Simulation summary

am-InGaZnO4, O atom (of a hydroxyl; neighbours Zn at 1.99 Å (which has 5 O), Ga at 2.01 Å (5 O), Zn at 2.25 Å (4 O); H at 0.989 Å; 0.99 Å from the defect) at interstitial H (charge +1; as a hydroxyl; nearest metals Ga at 2.5 Å, Zn at 2.5 Å, Zn at 2.7 Å, Ga at 2.7 Å and Ga at 2.8 Å); LAK ΔSCF on r2SCAN geometries (remark: a learned potential made the glass; includes a lasting rearrangement of the glass; without the cell's charged background, about 0.2 eV higher per unit of positive charge); core-electron binding energy shift ΔCEBE of O 1s from the O mean in the defect-free film: 1.15 eV